Calculated properties

Calculations on Mo_Ta in TaLiNa2S4 (space group P-42m) (site fraction 1/4) with DSH yield a calculated gap between filled and empty levels of 3.684 eV, a net spin moment of the cell of 1 μB and a largest spin moment on one atom of 0.866 μB.
Calculations on Bi_Mo (site 1 of 2) in MoWS4 (space group Cm) (site fraction 1/6) with HSE06+D3(BJ) (remark: doubtful: the moment doesn't fit the electron count, so bands are partly filled on this k-mesh) yield a calculated gap between filled and empty levels of 0.000 eV, a net spin moment of the cell of 0.555 μB and a largest spin moment on one atom of 0.241 μB.
Calculations on neutral Ga_P (site 1 of 2) in Ga8P2As3Sb3 (space group Pm) (32-atom supercell) with PBEsol yield a calculated gap between filled and empty levels of 0.000 eV.
Calculations on Sb_S (6-fold site) in AgCsS3 (space group C2/c) (site fraction 1/24) with PBEsol yield a calculated gap between filled and empty levels of 0.327 eV.
With LDA, we obtain for Pb_Ag in CdAg2GeSe2Te2 (space group C2) (site fraction 1/8) a calculated gap between filled and empty levels of 0.000 eV.
Calculations on neutral H_i in PdLuAs (space group P31m) (27-atom supercell) with HSE06 yield a calculated gap between filled and empty levels of 0.000 eV.
With PBEsol, we obtain for Se substituting for Te (next to 2 Cd and 2 Hg) in Cd4HgS3Te2 (space group Cm) (1 in 6) a calculated gap between filled and empty levels of 0.149 eV.
Calculations on Pb_Al in AlB2As3 (space group I-4m2) (site fraction 1/9) with PBEsol yield a calculated gap between filled and empty levels of 0.000 eV.
With PBEsol, we obtain for Te_Se in HgCu2GeS3Se (space group Cm) (site fraction 1/4) a calculated gap between filled and empty levels of 0.047 eV.
Calculations on Ag2BaGeSeTe3 (space group P1) with HSE06 yield a calculated gap between filled and empty levels of 0.434 eV.
Calculations on In substituting for Si in BaSi2 (space group P4332) (1 in 16) with N12 yield a calculated gap between filled and empty levels of 0.000 eV.
With r²SCAN+rVV10, we obtain for Sb substituting for Se in P2Se (space group P21/m) (1 in 8) a calculated gap between filled and empty levels of 0.000 eV.
Calculations on Al3In3P4Sb2 (space group P1) with AM05 yield a calculated gap between filled and empty levels of 0.040 eV.
With PBEsol, we obtain for Zn3Cd5Se6Te2 (space group R3m) (remark: doubtful: it relaxed to a cell whose proportions differ from the given one's by over 8%) a calculated gap between filled and empty levels of 0.000 eV.
With mTASK, we obtain for Br substituting for Se (site 1 of 4) in In7GaSe4S4 (space group P1) (1 in 8) a calculated gap between filled and empty levels of 0.275 eV.
Calculations on Sb substituting for S in FeSeS (space group P21/c) (1 in 8) with r²SCAN+rVV10 yield a calculated gap between filled and empty levels of 0.096 eV.
With vdW-DF-cx, we obtain for SnGe4Se2Te3 (space group R3m) a calculated gap between filled and empty levels of 0.127 eV and a calculated widest gap near the Fermi level of 0.209 eV.
Calculations on neutral V_Ta (site 2 of 2) in NbTaP2 (space group C2) (36-atom supercell) with r2SCAN yield a calculated gap between filled and empty levels of 0.000 eV.
Calculations on neutral Cu_Te (next to 1 Cu, 1 Hg and 2 In) in InHgCuTe3 (space group Cm) (36-atom supercell) with rev-vdW-DF2 yield a calculated gap between filled and empty levels of 0.000 eV.
With RS-DDH, we obtain for Sn_Ga (site 2 of 2) in Ga3BP4 (space group P-4m2) (site fraction 1/12) a calculated gap between filled and empty levels of 0.000 eV.
Calculations on In_Nb in NbTe4 (space group C2/c) (site fraction 1/6) with WC yield a calculated gap between filled and empty levels of 0.000 eV.
With LDA, we obtain for Si_Al (site 2 of 2) in AlInSb2 (space group R3m) (site fraction 1/8) a calculated gap between filled and empty levels of 0.000 eV.
With r²SCAN+D3(BJ)-ATM, we obtain for N_O in ZnBe2BaB2O6F2 (space group P-3) (with 16.7% nitrogen) a calculated gap between filled and empty levels of 1.407 eV.
With HSE06, we obtain for Pb substituting for Sn in SrSn2 (space group P-3m1) (1 in 18) a calculated gap between filled and empty levels of 0.000 eV.